| Formula | Space group | Case | Theory | Remark | Substitutional energy [eV] |
|---|---|---|---|---|---|
| Pb6SSe2Te3 | P3m1 | selenium-site iodine (site 2 of 2), substitution level 1/8 | HSE | doubtful: it includes the strain energy of another functional's geometry | 0.8 |